First-principles data

With PBEsol + Boltzmann transport with a constant mean free path, we obtain for CuZr2S4 in Fd-3m (r2SCAN structure) (remark: not checked against measurements) an orbital MR (B ⊥ I, Bλ = 100 T nm, three-axis average) of 0.48 %, an orbital MR (B ⊥ I, Bλ = 1000 T nm, three-axis average) of 19 %, an orbital contribution to the longitudinal magnetoresistance at Bλ = 100 T nm, averaged over x, y and z of 0.052 % and an orbital contribution to the longitudinal magnetoresistance at Bλ = 1000 T nm, averaged over x, y and z of 1.3 %.

Calculations on LiCu2Ge in #225 (geometry optimized at the r²SCAN level) with r2SCAN + Boltzmann transport with a constant mean free path (remark: not checked against measurements) yield an orbital MR (B ⊥ I, Bλ = 100 T nm, three-axis average) of 0.70 %, an orbital MR (B ⊥ I, Bλ = 1000 T nm, three-axis average) of 20 %, an orbital contribution to the longitudinal magnetoresistance at Bλ = 100 T nm, averaged over x, y and z of 0.51 % and an orbital contribution to the longitudinal magnetoresistance at Bλ = 1000 T nm, averaged over x, y and z of 15 %.

Calculations on Rh5Ge3 in #55 (relaxed using the r2SCAN functional, c the shortest axis and b the longest) with r2SCAN+SOC + Boltzmann transport with a constant mean free path (remark: not checked against measurements) yield an orbital MR (B ⊥ I, Bλ = 100 T nm, three-axis average) of 2.2 %, an orbital MR (B ⊥ I, Bλ = 1000 T nm, three-axis average) of 65 %, an orbital contribution to the longitudinal magnetoresistance at Bλ = 100 T nm, averaged over x, y and z of 0.75 % and an orbital contribution to the longitudinal magnetoresistance at Bλ = 1000 T nm, averaged over x, y and z of 16 %.

Calculations on L12 zirconium trialuminide in #221 (geometry optimized at the r²SCAN level) with LAK + Boltzmann transport with a constant mean free path (remark: not checked against measurements) yield an orbital MR (B ⊥ I, Bλ = 100 T nm, three-axis average) of 1.1 %, an orbital MR (B ⊥ I, Bλ = 1000 T nm, three-axis average) of 32 %, an orbital contribution to the longitudinal magnetoresistance at Bλ = 100 T nm, averaged over x, y and z of 0.59 % and an orbital contribution to the longitudinal magnetoresistance at Bλ = 1000 T nm, averaged over x, y and z of 11 %.

With HSE06 + Boltzmann transport with a constant mean free path, we obtain for B2 AuCd in #221 (geometry optimized at the r²SCAN level) (remark: not checked against measurements; the lattice has imaginary phonons at 295 K in one or more functionals) an orbital MR (B ⊥ I, Bλ = 100 T nm, three-axis average) of 0.42 %, an orbital MR (B ⊥ I, Bλ = 1000 T nm, three-axis average) of 17 %, an orbital contribution to the longitudinal magnetoresistance at Bλ = 100 T nm, averaged over x, y and z of 0.17 % and an orbital contribution to the longitudinal magnetoresistance at Bλ = 1000 T nm, averaged over x, y and z of 6.5 %.

With r2SCAN+SOC + Boltzmann transport with a constant mean free path, we obtain for LiIr in #187 (geometry optimized at the r²SCAN level) (remark: not checked against measurements) an orbital MR (B ⊥ I, Bλ = 100 T nm, three-axis average) of 0.72 %, an orbital MR (B ⊥ I, Bλ = 1000 T nm, three-axis average) of 30 %, an orbital contribution to the longitudinal magnetoresistance at Bλ = 100 T nm, averaged over x, y and z of 0.49 % and an orbital contribution to the longitudinal magnetoresistance at Bλ = 1000 T nm, averaged over x, y and z of 6.9 %.

Calculations on LaNiBN in #129 (geometry optimized at the r²SCAN level) with r2SCAN+SOC + Boltzmann transport with a constant mean free path (remark: not checked against measurements) yield an orbital MR (B ⊥ I, Bλ = 100 T nm, three-axis average) of 1.5 %, an orbital MR (B ⊥ I, Bλ = 1000 T nm, three-axis average) of 35 %, an orbital contribution to the longitudinal magnetoresistance at Bλ = 100 T nm, averaged over x, y and z of 0.60 % and an orbital contribution to the longitudinal magnetoresistance at Bλ = 1000 T nm, averaged over x, y and z of 12 %.

Calculations on NbS in P-6m2 (r2SCAN structure) with r2SCAN + Boltzmann transport with a constant mean free path (remark: not checked against measurements) yield an orbital MR (B ⊥ I, Bλ = 100 T nm, three-axis average) of 0.39 %, an orbital MR (B ⊥ I, Bλ = 1000 T nm, three-axis average) of 18 %, an orbital contribution to the longitudinal magnetoresistance at Bλ = 100 T nm, averaged over x, y and z of 0.21 % and an orbital contribution to the longitudinal magnetoresistance at Bλ = 1000 T nm, averaged over x, y and z of 11 %.

Calculations on Nb5Si3 (pentaniobium trisilicide) in #140 (geometry optimized at the r²SCAN level) with LAK + Boltzmann transport with a constant mean free path (remark: not checked against measurements) yield an orbital MR (B ⊥ I, Bλ = 100 T nm, three-axis average) of 3.6 %, an orbital MR (B ⊥ I, Bλ = 1000 T nm, three-axis average) of 68 %, an orbital contribution to the longitudinal magnetoresistance at Bλ = 100 T nm, averaged over x, y and z of 1.9 % and an orbital contribution to the longitudinal magnetoresistance at Bλ = 1000 T nm, averaged over x, y and z of 28 %.

Calculations on YPd2Ge in #62 (r2SCAN-relaxed structure, c < b < a) with r2SCAN + Boltzmann transport with a constant mean free path (remark: not checked against measurements) yield an orbital MR (B ⊥ I, Bλ = 100 T nm, three-axis average) of 2.3 %, an orbital MR (B ⊥ I, Bλ = 1000 T nm, three-axis average) of 65 %, an orbital contribution to the longitudinal magnetoresistance at Bλ = 100 T nm, averaged over x, y and z of 0.87 % and an orbital contribution to the longitudinal magnetoresistance at Bλ = 1000 T nm, averaged over x, y and z of 16 %.

With LAK + Boltzmann transport with a constant mean free path, we obtain for Ni13Ga9 in #12 (r2SCAN-optimized geometry with lattice parameters b < c < a) (remark: not checked against measurements) an orbital MR (B ⊥ I, Bλ = 100 T nm, three-axis average) of 2.6 %, an orbital MR (B ⊥ I, Bλ = 1000 T nm, three-axis average) of 61 %, an orbital contribution to the longitudinal magnetoresistance at Bλ = 100 T nm, averaged over x, y and z of 1.2 % and an orbital contribution to the longitudinal magnetoresistance at Bλ = 1000 T nm, averaged over x, y and z of 22 %.

With PBEsol + Boltzmann transport with a constant mean free path, we obtain for Hf2Ge in #140 (geometry optimized at the r²SCAN level) (remark: not checked against measurements) an orbital MR (B ⊥ I, Bλ = 100 T nm, three-axis average) of 2.4 %, an orbital MR (B ⊥ I, Bλ = 1000 T nm, three-axis average) of 58 %, an orbital contribution to the longitudinal magnetoresistance at Bλ = 100 T nm, averaged over x, y and z of 0.88 % and an orbital contribution to the longitudinal magnetoresistance at Bλ = 1000 T nm, averaged over x, y and z of 13 %.

Calculations on SrPd2Bi2 in #129 (geometry optimized at the r²SCAN level) with PBEsol + Boltzmann transport with a constant mean free path (remark: not checked against measurements; without dispersion, so weakly bound layers or chains may lie too far apart) yield an orbital MR (B ⊥ I, Bλ = 100 T nm, three-axis average) of 3.4 %, an orbital MR (B ⊥ I, Bλ = 1000 T nm, three-axis average) of 67 %, an orbital contribution to the longitudinal magnetoresistance at Bλ = 100 T nm, averaged over x, y and z of 1.3 % and an orbital contribution to the longitudinal magnetoresistance at Bλ = 1000 T nm, averaged over x, y and z of 16 %.

With r2SCAN+SOC + Boltzmann transport with a constant mean free path, we obtain for L12 LaTl3 (geometry optimized at the r²SCAN level) (remark: not checked against measurements) an orbital MR (B ⊥ I, Bλ = 100 T nm, three-axis average) of 2.5 %, an orbital MR (B ⊥ I, Bλ = 1000 T nm, three-axis average) of 51 %, an orbital contribution to the longitudinal magnetoresistance at Bλ = 100 T nm, averaged over x, y and z of 1.4 % and an orbital contribution to the longitudinal magnetoresistance at Bλ = 1000 T nm, averaged over x, y and z of 25 %.

With r2SCAN + Boltzmann transport with a constant mean free path, we obtain for Sc2RuSi2 in #12 (r2SCAN-optimized geometry with lattice parameters b < c < a) (remark: not checked against measurements) an orbital MR (B ⊥ I, Bλ = 100 T nm, three-axis average) of 1.6 %, an orbital MR (B ⊥ I, Bλ = 1000 T nm, three-axis average) of 52 %, an orbital contribution to the longitudinal magnetoresistance at Bλ = 100 T nm, averaged over x, y and z of 0.81 % and an orbital contribution to the longitudinal magnetoresistance at Bλ = 1000 T nm, averaged over x, y and z of 20 %.

With r2SCAN+SOC + Boltzmann transport with a constant mean free path, we obtain for Pd5HgAs in #123 (geometry optimized at the r²SCAN level) (remark: not checked against measurements) an orbital MR (B ⊥ I, Bλ = 100 T nm, three-axis average) of 1.6 %, an orbital MR (B ⊥ I, Bλ = 1000 T nm, three-axis average) of 43 %, an orbital contribution to the longitudinal magnetoresistance at Bλ = 100 T nm, averaged over x, y and z of 0.67 % and an orbital contribution to the longitudinal magnetoresistance at Bλ = 1000 T nm, averaged over x, y and z of 17 %.